When the (1 1 0) surface plane of Co₄ZnGa₃ (space group No. 123) (thickness t = 4.0 Å) is calculated with HSE06, the calculated band gap is 0.00 eV.